crystal; system; method; remark; result
Pt in bcc Mo at the Σ = 3 symmetric tilt boundary, GB plane (111), rotation axis [1-10]; areal solute density 1/0.69 nm⁻²; RPBE; only its sign in r2SCAN was checked against measurements; Δ(2γ_int) per solute atom in the Rice-Wang model, solute in the as-cleaved position (negative = embrittling) -0.04 eV
rhenium solute at the Σ5 (310)[001] coincidence-site-lattice symmetric tilt boundary in bcc tungsten; areal solute density 1/0.79 nm⁻²; PBEsol; only its sign in r2SCAN was checked against measurements; solute-induced change in the work of separation per solute atom in the Rice-Wang model, lowest-energy site on either fracture surface (negative = embrittling) 0.11 eV